Simulation summary

- Bi5MgTh3 (P63/mcm, No. 193), elements: Bi and Mg: r2SCAN+rVV10 energy of the cheapest swap of Bi and Mg 2.71 eV